At the transition-state theory on rev-vdW-DF2//r2SCAN+rVV10 (no better than guessing on published processes) level, the initial uptake of bis(ethylbenzene)molybdenum with no inhibitor on adsorbate-free Mo(110) paired with AlN(0001) bearing one NH<sub>2</sub> or NH<sub>3</sub> on each surface Al atom in a 3:1 ratio (precursor supplied at 10 Pa) (remark: this method missed its lab check on sticking probabilities; first steps on ideal surfaces, not a film's selectivity; this approach missed its lab check on selectivity; uptake on AlN is rough; uptake on Mo(110) may be too high) shows a log10 of the uptake selectivity for Mo(110) over AlN (ratio of rates) at 150 °C of 16.3, a log10 of the uptake selectivity for Mo(110) over AlN (ratio of rates) at 250 °C of 14.5 and a log10 of the uptake selectivity for Mo(110) over AlN (ratio of rates) at 350 °C of 13.3.